Computed values

Task: estimate the GGA-PBEsol result for a neutral Ge vacancy defect in BeGeHgSe₄ (I-4, no. 82) (35-atom simulation cell).
Answer: calculated widest gap in the density of states around E_F 0.381 eV and calculated highest occupied to lowest unoccupied eigenvalue gap 0.381 eV

Q: What does TM give for the (100) surface of PtB (I4/mmm) (9.5 Å film)?
A: The electron work function is 5.12 eV.